First-principles data

* Hf3ScCo2 [Fmm2]: CHGNet 0.3.0 (machine-learned potential) highest zone-centre vibration of the computed cell 152.8 cm⁻¹, energy of mixing from Sc2Co and Hf2Co in the I4/mcm structure 10.29 meV/atom
* ordered GaP$_{0.2}$As$_{0.4}$Sb$_{0.4}$ [R3m]: HSE12s+SOC (remark: doubtful: so small a gap may close between the k-points) calculated band gap 0.05 eV
* ordered Hg$_{0.2}$Zn$_{0.8}$S$_{0.2}$Te$_{0.8}$ [I$\bar{4}$]: Stillinger-Weber (force field) shear modulus (Hill average) 25.26 GPa, Young's modulus (Hill average) 67.44 GPa, elastic constant C11 101.0 GPa, elastic constant C12 52.66 GPa, elastic constant C13 53.72 GPa, elastic constant C33 91.03 GPa
* VRb$_{2}$Cl$_{3}$F [Immm]: mBEEF (remark: not the ground state; doubtful) electron effective mass 1.05 m_e
* Zn$_{4}$BeS$_{3}$Te$_{2}$ [R3m]: SevenNet-l3i5 (machine-learned potential) lowest optical phonon at the zone centre (negative if imaginary) 30.09 cm⁻¹
* In$_{2}$Co [I4/mcm]: r2SCAN (remark: doubtful) elastic constant C33 232.5 GPa, elastic constant C44 40.59 GPa, Poisson's ratio (Hill average) 0.276, longitudinal speed of sound in a polycrystal 4.551 km/s, transverse speed of sound in a polycrystal 2.530 km/s, elastic Debye temperature 313.4 K
* ordered In$_{0.5}$Al$_{0.5}$Sb$_{0.25}$As$_{0.75}$ [Cm]: r2SCAN density 4.837 g/cm³, mean distance to the nearest neighbour 2.529 Å, lattice constant a 14.01 Å, lattice constant b 4.253 Å, lattice constant c 7.367 Å, β of the conventional cell 99.75 °
* Zr2SnS5Se [P3m1], at 1 GPa: HSE12s calculated band gap 1.14 eV